Computed values

## RhKCs2I6 (space group Fm-3m)
r²SCAN+rVV10 results
Rh–I nearest-neighbor distance: 2.68 Å
K–I nearest-neighbor distance: 3.26 Å
Cs–I nearest-neighbor distance: 4.21 Å

## GaPt2Pd4 (space group P1)
r²SCAN results
Pd–Ga nearest-neighbor distance: 2.59 Å
Pt–Ga nearest-neighbor distance: 2.64 Å
Pd–Pt nearest-neighbor distance: 2.69 Å
nearest-neighbour Pd–Pd distance: 2.70 Å
nearest-neighbour Pt–Pt distance: 2.73 Å